We ran r2SCAN+rVV10 on the band of the rock of CH3 bonded to Si (mixed with the motion of the slab's own bonds; the higher in wavenumber of 2 such; 10 modes per cell) on amorphous SiO2 with 4.1 Si-CH3 per nm² (1.5 nm² cell) (remark: not checked against measurements; one small patch, and a learned potential made the glass; less sure, as it couples to atoms that were held) and found that its IR intensity per cell with the field normal to the surface is 130 km/mol. When Si on Hf's site next to Ti on Hf's site in monoclinic HfO2 (P21/c) (charge +1, spin 1/2, about C1 symmetry, nucleus: Ti with 6 O at 1.81 to 2.28 Å, part of the defect, 3.16 Å from the atom with the most spin) is calculated with HSE06 (remark: not checked against measurements; a lower, rearranged state exists), the CQ(⁴⁷Ti) is 32.9 MHz and the asymmetry of the EFG tensor is 0.31. When the Cl-N complex (off-center substitutional Cl at the Ru site, interstitial N) in Ru (#194) (96-site supercell, 3.52 Å apart, sharing no host neighbours, Cl beside 3 Ru, N beside 6 Ru) is calculated with r2SCAN, the minimum N-Ru distance is 1.97 Å. When a Ti atom (in C6H18N3Ti; bonded to 3 N, and to 2 O of the surface) of the adsorbed product of the step O-H* + Ti(NMe2)4 → O-Ti(NMe2)3* + HNMe2 on hydroxylated (-111) surface of monoclinic ZrO2 with 4.5 bridging OH groups per nm² (coverage 0.75 per nm²) is calculated with r2SCAN ΔSCF on r2SCAN+rVV10 geometries (remark: its lab check passed, but had no case like this; its calibration, in a metal, may not carry over; the product may have lower forms; less sure for a transition metal in a compound), the Ti 2p3/2 BE (vs. E_vac of the adsorbate-free surface, one-point calibration to experiment) is 460.80 eV.